Computed values

| Compound | Case | Method | Remark | Result |
|---|---|---|---|---|
| clean TiN(100) surface | RuO4 adsorbed on a full inhibitor layer of 1-hexyne (bound by BuCCH → C6H9* + ½ H2; 5.6 per nm²), less one molecule per cell,, 1.78 nm² cell | optB88-vdW//r2SCAN+rVV10 | not checked against measurements; its electronic state is in doubt; the adsorbed precursor is ionized, so this holds only at about one per cell | molecular adsorption energy (negative if bound) -1.05 eV |
| bare platinum(111) | H2 adsorbed on a full inhibitor layer of pyridine (bound by pyridine → C5H4N* + ½ H2; 4.2 per nm²), 1.67 nm² cell | optB88-vdW//r2SCAN+rVV10 | r2SCAN+rVV10 missed its lab check on layers' densities and losses | molecular adsorption energy (negative if bound) -0.07 eV |
| O-precovered Ru(0001) (θ = 0.25 ML, hcp hollows, 2×2 structure) | reaction [C6H6N]* + MoO2Cl2 → Cl* + [C6H6N]MoO2Cl* at a full inhibitor layer of aniline (bound by aniline → C6H6N* + ½ H2; 4.0 per nm²), 1.76 nm² cell, gas at 10 Pa | transition-state theory on rev-vdW-DF2//r2SCAN+rVV10 | not checked against measurements; from a constrained structure, not a true saddle; with estimated vibrations | log10 of the rate constant of the reaction from the adsorbed state in s⁻¹ (400 °C) 1.3 |
| bare copper(111) | reaction HfCl4 → HfCl3* + Cl* at a full inhibitor layer of butylamine (bound by BuNH2 → C4H10N* + ½ H2; 6.1 per nm²), 1.48 nm² cell, gas at 10 Pa | transition-state theory on optB88-vdW//r2SCAN+rVV10 | not checked against measurements; an inhibitor lifts off the surface, over an unknown barrier; from a constrained structure, not a true saddle; includes a rearrangement of the surface; the inhibitors move aside, over an unknown barrier; the top may be a constrained point on the way into the layer; with estimated vibrations | Arrhenius activation energy of the reaction from the adsorbed state (250 °C) 0.98 eV; log10 of the rate constant of the reaction from the adsorbed state in s⁻¹ (250 °C) 2.6; log10 of the reaction probability per collision (250 °C) -11.0 |
| amorphous HfO2 surface with 6.7 F atoms per nm² | reaction [C4H9S]* + MoO2Cl2 → Cl* + [C4H9S]MoO2Cl at a full inhibitor layer of butanethiol (bound by BuSH + F* → C4H9S* + HF; 4.2 per nm²), less one molecule per cell,, 1.19 nm² cell | HSE06-D3(BJ)//r2SCAN+rVV10 | not checked against measurements; one patch of a glass that a learned potential made; other bonds change too; the slab has a lower form | reaction energy (from the separated reactants to the adsorbed products) -1.01 eV; reaction energy (from the separated reactants to the separated products) 0.38 eV |
| bare W(110) | reaction Hf(NMe2)4 → C8H23HfN4* + H* (by C-H scission; Hf(NMe2)4 = tetrakis(dimethylamido)hafnium) at a full inhibitor layer of imidazole (bound by imidazole → C3H3N2* + ½ H2; 6.1 per nm²), less one molecule per cell,, 1.48 nm² cell | r2SCAN+rVV10 | not checked against measurements; a product has no bond to the surface, and might desorb; the inhibitors move aside, over an unknown barrier | reaction energy (from the separated reactants to the adsorbed products) -0.29 eV |
| clean distorted cubic-phase TaN(100) | bis(dimethylamino)dimethylsilane adsorbed, 1.54 nm² cell | r2SCAN+rVV10 | a structure isn't fully relaxed; the ideal slab's distortion is peculiar to this cell | shortest distance from the molecule's Si to the surface's N 1.78 Å; shortest distance from the molecule's N to the surface's Ta 2.29 Å; elongation of the molecule's most stretched Si-N bond on adsorption 20 %; net Bader charge of the adsorbed molecule 0.08 e |
| disordered RuO2 layer on Ru(0001), with 3.8 OH per nm² (a model of ruthenium's native oxide) | reaction RuCpEt(CO)2 → C9H9O2Ru* + H* (by C-H scission; RuCpEt(CO)2 = dicarbonyl(cyclopentadienyl)(ethyl)ruthenium), 1.57 nm² cell, gas at 10 Pa | transition-state theory on rev-vdW-DF2//r2SCAN+rVV10 | this method missed its lab check on sticking probabilities; its electronic state is in doubt; one patch of a glass that a learned potential made | Arrhenius activation energy of the reaction from the adsorbed state (250 °C) 0.48 eV; log10 of the rate constant of the reaction from the adsorbed state in s⁻¹ (250 °C) 8.5; log10 of the reverse rate constant in s⁻¹ (250 °C) 3.6; log10 of the forward rate per site in s⁻¹, ignoring the reverse reaction (250 °C) 1.4 |
| native oxide of molybdenum, modeled as amorphous MoO3 with 4.1 OH per nm² | reaction O-H* + Ru(tmm)(CO)3 → O-Ru(CO)3(tmm·H)* (Ru(tmm)(CO)3 = tricarbonyl(trimethylenemethane)ruthenium) at a full inhibitor layer of bis(dimethylamino)dimethylsilane (bound by SiMe2(NMe2)2 + H* → SiC4H12N* + C2H7N; 2.0 per nm²), less one molecule per cell,, 1.46 nm² cell | optB88-vdW//r2SCAN+rVV10 | not checked against measurements; one patch of a glass that a learned potential made | reaction energy (from the separated reactants to the adsorbed products) -1.58 eV |
| bare C54-TiSi2(001) | reaction Hf(NMe2)4 → C8H23HfN4* + H* (by C-H scission; Hf(NMe2)4 = tetrakis(dimethylamido)hafnium) at a full inhibitor layer of trimethoxy(propyl)silane (bound by Si(nPr)(OMe)3 → SiC5H13O2* + CH3O*; 1.3 per nm²), 1.57 nm² cell, gas at 10 Pa | transition-state theory on r2SCAN+rVV10 | not checked against measurements; an unconfirmed saddle; the slab has a lower form; with estimated vibrations | Arrhenius activation energy of the reaction from the adsorbed state (250 °C) 0.73 eV; log10 of the rate constant of the reaction from the adsorbed state in s⁻¹ (250 °C) 1.0; log10 of the reverse rate constant in s⁻¹ (250 °C) 12.6; log10 of the reaction probability per collision (250 °C) -11.7 |
| OH-terminated amorphous SiO2 (4.1 OH nm⁻²) | tris(methylcyclopentadienyl)yttrium adsorbed on a full inhibitor layer of (dimethylamino)trimethylsilane (bound by SiMe3(NMe2) + H* → SiC3H9* + C2H7N; 2.8 per nm²), less one molecule per cell,, 1.45 nm² cell | transition-state theory on HSE06-D3(BJ)//r2SCAN+rVV10 | not checked against measurements; one patch of a glass that a learned potential made; the slab has a lower form; with estimated vibrations | Arrhenius activation energy of molecular desorption (250 °C) 0.91 eV; log10 of the rate constant of molecular desorption in s⁻¹ (150 °C) 7.3; log10 of the rate constant of molecular desorption in s⁻¹ (250 °C) 9.4; log10 of the rate constant of molecular desorption in s⁻¹ (350 °C) 10.8 |
| Si(110), with one H on each top Si atom | reaction Si-H* + HfCp(NMe2)3 → Si-Hf(C5H5)(NMe2)2* + HNMe2 (HfCp(NMe2)3 = (cyclopentadienyl)tris(dimethylamido)hafnium), 1.25 nm² cell, gas at 10 Pa | transition-state theory on HSE06-D3(BJ)//r2SCAN+rVV10 | r2SCAN+rVV10 missed its lab check on sticking probabilities; a higher saddle may lie on the way | log10 of the net rate per site in s⁻¹, ignoring competing reactions (150 °C) -2.6; log10 of the net rate per site in s⁻¹, ignoring competing reactions (250 °C) -2.7; log10 of the net rate per site in s⁻¹, ignoring competing reactions (350 °C) -2.7; log10 of the net rate per site in s⁻¹, ignoring competing reactions (450 °C) -2.6 |
| amorphous WO3 with 4.1 OH per nm² (a model of tungsten's native oxide), carrying the product of O-H* + Ru(cymene)(chd) → O-Ru(chd)(cymene·H)* | H2 adsorbed, 1.46 nm² cell | transition-state theory on optB88-vdW//r2SCAN+rVV10 | not checked against measurements; one patch of a glass that a learned potential made | Arrhenius activation energy of molecular desorption (250 °C) 0.01 eV; log10 of the rate constant of molecular desorption in s⁻¹ (150 °C) 11.9; log10 of the rate constant of molecular desorption in s⁻¹ (250 °C) 12.0; log10 of the rate constant of molecular desorption in s⁻¹ (350 °C) 12.0; log10 of the rate constant of molecular desorption in s⁻¹ (450 °C) 11.9 |
| bare NiAl(110) | tetrakis(tert-butoxo)hafnium adsorbed, 0.92 nm² cell, gas at 10 Pa | transition-state theory on rev-vdW-DF2//r2SCAN+rVV10 | not checked against measurements; crowded by its periodic images | log10 of the equilibrium fractional coverage by the intact molecule, ignoring reactions (250 °C) -6.0 |
| a-Al2O3/O-Ru(C6H6)(chd·H)* with 7.2 OH nm⁻², formed via O-H* + Ru(C6H6)(chd) → O-Ru(C6H6)(chd·H)* | reaction Ru(C6H6)(chd·H)* + H2 → Ru(chd·H)(H2)* + C6H6 (with the co-reactant's H-H bond parted), 1.11 nm² cell | HSE06-D3(BJ)//r2SCAN+rVV10 | not checked against measurements; a higher saddle may lie on the way; a lower path may exist; one patch of a glass that a learned potential made; the slab has a lower form | activation barrier (from the adsorbed state) 1.00 eV; transition-state energy (relative to the separated reactants) 0.86 eV |
| AlN(0001), with NH2 on three in four of the top Al atoms and NH3 on the rest, carrying the product of RuCpEt(CO)2 → Ru(C5H5)Et(CO)* + CO | reaction Ru(C5H5)Et(CO)* + H2 → Ru(C5H5)Et(CO)(H2) (which leaves the surface, with the co-reactant's H-H bond parted), 1.00 nm² cell | ωB97M-V//r2SCAN+rVV10 | not checked against measurements; the polar slab has an unscreened field; the precursor's own reaction is doubtful | activation barrier (from the adsorbed state) 0.70 eV; transition-state energy (relative to the separated reactants) 0.60 eV; reaction energy (from the separated reactants to the adsorbed products) -0.38 eV; reaction energy (from the separated reactants to the separated products) 0.21 eV; desorption energy of the gaseous product 0.59 eV |
| Si0.5Ge0.5(100) carrying OH on the Si and H on the Ge of each dimer, alternately on either side of the row | reaction O-H* + HfCl4 → O-HfCl3* + HCl, 1.22 nm² cell | optB88-vdW//r2SCAN+rVV10 | not checked against measurements; one random arrangement of the alloy | reaction energy (from the separated reactants to the adsorbed products) -0.95 eV; reaction energy (from the separated reactants to the separated products) -0.47 eV; desorption energy of the gaseous product 0.47 eV |
| wurtzite CoO(0001) with 5.7 bridging OH per nm² (a model of cobalt's native oxide) | reaction [C6H6N]* + Ru(EtCp)2 → EtCp* + [C6H6N]Ru(EtCp) (Ru(EtCp)2 = bis(ethylcyclopentadienyl)ruthenium) at a full inhibitor layer of aniline (bound by aniline + OH* → C6H6N* + H2O; 3.6 per nm²), less one molecule per cell,, 1.40 nm² cell | optB88-vdW//r2SCAN+rVV10 | not checked against measurements; this method nearly closes the oxide's gap | reaction energy (from the separated reactants to the separated products) 2.48 eV |
| bare rhodium(111) | reaction Hf(NMe2)4 → Hf(NMe2)3* + NMe2* (Hf(NMe2)4 = tetrakis(dimethylamido)hafnium) at a full inhibitor layer of butanethiol (bound by BuSH → C4H9S* + ½ H2; 7.0 per nm²), 0.99 nm² cell, gas at 10 Pa | transition-state theory on r2SCAN+rVV10 | not checked against measurements; a structure isn't fully relaxed; a surface atom is drawn up, over an unknown barrier; from a constrained structure, not a true saddle; r2SCAN+rVV10's magnetism here may be an artefact; the top may be a constrained point on the way into the layer; with estimated vibrations | log10 of the prefactor of the reaction from the adsorbed state in s⁻¹ (250 °C) 8.5; log10 of the rate constant of the reaction from the adsorbed state in s⁻¹ (250 °C) -41.9 |